Simulation summary

HfFe2In (P4/mmm) was studied in r2SCAN meta-GGA (remark: doubtful; without LO-TO splitting), where its ω_max(Γ) equals 218 1/cm.
Ti2Ta5 (I4/mmm) was studied in EAM (force field) (remark: without LO-TO splitting), where its ω_max(Γ) equals 245 1/cm.
Within GGA-PBEsol, gamma-Ti3O5 is found to have a DOS near EF (about ±0.4 eV) of 0.706 states/eV per atom.
Ag2ZnSnSe3Te (Cm) was studied in MACE-MPA-0+D3(BJ) (machine-learned potential) (remark: without LO-TO splitting), where its ω_max(Γ) equals 205 1/cm.
BaLaPd2P2 (P-3m1) ((0001) biaxial strain, ε = -3.6%) was studied in MS2, where its DOS near EF (about ±0.2 eV) equals 0.302 states/eV per atom.
CdHgZn4O6 (P3m1) was studied in HSE06 hybrid DFT, where its mean atomic volume equals 14 Å^3/atom.
Within r2SCAN meta-GGA, MgSc2Sn2 (P4/mbm) is found to have a mean atomic volume of 23 Å^3/atom.
V6SnGe (Pm-3) was studied in HSE06 hybrid DFT, where its mean atomic volume equals 14 Å^3/atom.
Within LDA (VWN), TaPtS4 (P2/m) (at 2 GPa) is found to have a DOS near EF (about ±0.2 eV) of 0.538 states/eV per atom.
Within Stillinger-Weber (force field), Cd6S5Se (P31m) is found to have a shear modulus (VRH average) of 39.73 GPa, a VRH Young's modulus of 97.56 GPa, a second-order elastic constant C11 of 114.8 GPa, a second-order elastic constant C12 of 34.44 GPa, a second-order elastic constant C13 of 30.03 GPa and a second-order elastic constant C33 of 119.2 GPa.
Within MS1, Mn2FePtNi2 (P4mm) is found to have a R(589 nm) of 56.87 %, an index of refraction at 589 nm of 3.044, a 589 nm extinction coefficient of 3.446, an index of refraction at 193 nm of 1.242 and a 193 nm extinction coefficient of 1.780.
CePd2Al3In5 (Cm) (+3% biaxial strain in the (100) plane, other dimensions held) was studied in GGA-PBEsol, where its ⟨dNN⟩ equals 2.720 Å, its distance from aluminum to the closest atom in its first coordination shell equals 2.487 Å and its longest Al–X distance (X = first-shell neighbor) equals 3.094 Å.